{"compound": "zinc-blende GaAs", "space_group": "No. 216", "system": "zinc-vacancy pair (Zn_Ga–V_As), charge -1, spin 1/2, about Cs symmetry, nucleus: As with 4 Ga at 2.44 to 2.49 Å, 2.49 Å from the atom with the most spin, mean of 2 alike", "method": "HSE06", "remark": "this charge is never the stable one; the isotropic part lacks core polarization; in a test radical the isotropic part was over 25% off the all-electron value", "isotropic part of the ⁷⁵As hyperfine interaction [MHz]": 127, "b(⁷⁵As) (anisotropic hf term, A∥ = a + 2b) [MHz]": 17.2}